Q: What does PBEsol give for a neutral N vacancy defect (VN) in ZnSiN2 in No. 166 (simulation box of 28 atoms)?
A: The mean outward displacement of first-shell atoms from the defect site is 0.096 Å and the max. displacement of host atoms is 0.254 Å.

Task: estimate the PBEsol result for a neutral Na vacancy (9-fold site) in hexagonal Na3Bi in P63/mmc (24-atom cell).
Answer: mean outward displacement of first-shell atoms from the defect site -0.209 Å and max. displacement of host atoms 0.340 Å

Task: estimate the PBE result for a neutral S vacancy defect (VS) in Tl3NbS2Se2 in No. 42 (simulation box of 32 atoms).
Answer: mean outward displacement of first-shell atoms from the defect site 0.126 Å and max. displacement of host atoms 0.399 Å

Q: What does r2SCAN give for a neutral Ir vacancy in hcp Ir in P63/mmc (36-atom cell)?
A: The mean outward displacement of first-shell atoms from the defect site is -0.045 Å and the max. displacement of host atoms is 0.055 Å.

Task: estimate the PBEsol result for a neutral Ga vacancy defect (VGa) in Cu2InGaO4 in No. 164 (simulation box of 32 atoms).
Answer: mean outward displacement of first-shell atoms from the defect site 0.200 Å and max. displacement of host atoms 0.230 Å

Q: What does PBEsol give for neutral Al on the P site (AlP) (next to 1 Al and 3 In) in InAl2P3 in No. 156 (simulation box of 24 atoms)?
A: The mean outward displacement of first-shell atoms from the defect site is 0.103 Å and the max. displacement of host atoms is 0.305 Å.

Q: What does PBEsol give for a neutral In vacancy defect (VIn) (site 3 of 5) in In5GaP6 in No. 156 (simulation box of 36 atoms)?
A: The mean outward displacement of first-shell atoms from the defect site is -0.277 Å and the max. displacement of host atoms is 0.307 Å.

Q: What does PBE+D3(BJ) give for a neutral Hf vacancy (site 3 of 3) in Hf3TiSe8 in P2/m (24-atom cell)?
A: The mean outward displacement of first-shell atoms from the defect site is -0.061 Å and the max. displacement of host atoms is 0.077 Å.

Q: What does r2SCAN+D3(BJ) give for a neutral Ti vacancy defect (VTi) in 1T-TiS2 (simulation box of 27 atoms) (remark: doubtful: the cell, or its vacuum, may be too small for this result)?
A: The mean outward displacement of first-shell atoms from the defect site is 0.141 Å and the max. displacement of host atoms is 0.936 Å.

Task: estimate the r2SCAN result for a neutral Cu-on-Al antisite in PtCuAl4 in I422 (24-atom cell).
Answer: mean outward displacement of first-shell atoms from the defect site -0.024 Å and max. displacement of host atoms 0.155 Å

Q: What does PBEsol give for a neutral Cu vacancy defect (VCu) in CuCr2S4 in No. 141 (simulation box of 28 atoms)?
A: The mean outward displacement of first-shell atoms from the defect site is -0.078 Å and the max. displacement of host atoms is 0.112 Å.

Task: estimate the PBE result for neutral Ti on the vanadium site (Ti_V) in VTiSi2 in No. 47 (simulation box of 32 atoms).
Answer: mean outward displacement of first-shell atoms from the defect site 0.035 Å and max. displacement of host atoms 0.052 Å

Q: What does PBE give for a neutral Zr vacancy defect (VZr) in ZrTi3O8 in No. 8 (simulation box of 48 atoms)?
A: The mean outward displacement of first-shell atoms from the defect site is 0.220 Å and the max. displacement of host atoms is 1.275 Å.

Q: What does PBE give for a neutral In-on-Al antisite (7-fold site) in Cu2InAl3 in Fmm2 (36-atom cell)?
A: The mean outward displacement of first-shell atoms from the defect site is 0.091 Å and the max. displacement of host atoms is 0.190 Å.

Task: estimate the PBEsol result for a neutral Si vacancy (site 2 of 6) in Ti2TaNbSi8 in Cm (24-atom cell).
Answer: mean outward displacement of first-shell atoms from the defect site -0.074 Å and max. displacement of host atoms 0.275 Å

Q: What does PBE give for a neutral Cd vacancy defect (VCd) in ZnCd3O4 in No. 215 (simulation box of 32 atoms)?
A: The mean outward displacement of first-shell atoms from the defect site is 0.195 Å and the max. displacement of host atoms is 0.204 Å.

Q: What does r2SCAN give for a neutral C vacancy (next to 4 Hf and 2 Ti) in TiHfCN in I-4m2 (32-atom cell)?
A: The mean outward displacement of first-shell atoms from the defect site is 0.083 Å and the max. displacement of host atoms is 0.176 Å.

Task: estimate the PBEsol result for neutral Mg on the Ga site (MgGa) (next to 2 Ga, 6 In, 2 Lu and 2 Mg) in MgLuIn3Ga3 in No. 115 (simulation box of 32 atoms).
Answer: mean outward displacement of first-shell atoms from the defect site 0.020 Å and max. displacement of host atoms 0.154 Å

Task: estimate the PBEsol result for a neutral Cd vacancy (site 3 of 3) in Cd3Zn3S4Se2 in P3m1 (36-atom cell).
Answer: mean outward displacement of first-shell atoms from the defect site -0.246 Å and max. displacement of host atoms 0.303 Å

Task: estimate the PBEsol result for a neutral Sn vacancy defect (VSn) (site 7 of 9) in Sn9Si in No. 8 (simulation box of 30 atoms).
Answer: mean outward displacement of first-shell atoms from the defect site -0.631 Å and max. displacement of host atoms 0.675 Å

Q: What does PBE+D3(BJ) give for neutral Ti on the Te site (TiTe) (next to 2 Ti and 1 Zr) in ZrTi2SnTe8 in No. 10 (simulation box of 24 atoms)?
A: The mean outward displacement of first-shell atoms from the defect site is -0.093 Å and the max. displacement of host atoms is 0.743 Å.

Task: estimate the r2SCAN result for a neutral K vacancy defect (VK) in CsKTl2O2 in No. 2 (simulation box of 36 atoms).
Answer: mean outward displacement of first-shell atoms from the defect site 0.250 Å and max. displacement of host atoms 0.286 Å

Task: estimate the PBE result for a neutral O vacancy defect (VO) (4-fold site) in BaSrNb2O6 in No. 123 (simulation box of 30 atoms).
Answer: mean outward displacement of first-shell atoms from the defect site -0.011 Å and max. displacement of host atoms 0.062 Å

Q: What does PBE give for neutral As on the In site (AsIn) (site 3 of 4) in In4AlAs5 in No. 8 (simulation box of 30 atoms)?
A: The mean outward displacement of first-shell atoms from the defect site is -0.029 Å and the max. displacement of host atoms is 0.036 Å.

Task: estimate the PBEsol result for neutral Ti on the Ge site (TiGe) in TiNiGe in No. 62 (simulation box of 24 atoms).
Answer: mean outward displacement of first-shell atoms from the defect site 0.025 Å and max. displacement of host atoms 0.108 Å

Q: What does PBEsol give for a neutral Au vacancy in Pd3AuSn2 in P-3m1 (36-atom cell)?
A: The mean outward displacement of first-shell atoms from the defect site is -0.026 Å and the max. displacement of host atoms is 0.270 Å.

Q: What does PBE give for a neutral Cd-on-Pd antisite in PtPdCd2 in C2/m (36-atom cell)?
A: The mean outward displacement of first-shell atoms from the defect site is 0.021 Å and the max. displacement of host atoms is 0.111 Å.

Q: What does PBE give for a neutral Pt vacancy defect (VPt) in K2PtBr4 in No. 123 (+2.4% biaxial strain in the (001) plane of the ordered structure, 28-atom supercell)?
A: The mean outward displacement of first-shell atoms from the defect site is 0.434 Å and the max. displacement of host atoms is 0.434 Å.

Task: estimate the PBEsol result for a neutral C vacancy defect (VC) (next to 1 Si and 3 W) in WSiC2 in No. 156 (simulation box of 36 atoms).
Answer: mean outward displacement of first-shell atoms from the defect site 0.050 Å and max. displacement of host atoms 0.501 Å

Task: estimate the PBEsol result for a neutral Zn vacancy defect (VZn) (next to 4 S) in Zn3S2Se in No. 156 (simulation box of 24 atoms).
Answer: mean outward displacement of first-shell atoms from the defect site -0.047 Å and max. displacement of host atoms 0.097 Å

Q: What does LDA give for neutral Nb on the Hf site (NbHf) in HfNbCN in No. 160 (simulation box of 28 atoms)?
A: The mean outward displacement of first-shell atoms from the defect site is -0.007 Å and the max. displacement of host atoms is 0.029 Å.

Q: What does PBE give for neutral Al on the Ta site (AlTa) in HfTaAlC in No. 164 (simulation box of 32 atoms)?
A: The mean outward displacement of first-shell atoms from the defect site is -0.026 Å and the max. displacement of host atoms is 0.035 Å.